Computed values

melt-quenched amorphous Si0.38Hf0.34Al0.28O1.86 by r²SCAN (remark: a learned potential made the glass) → static dielectric constant 8.924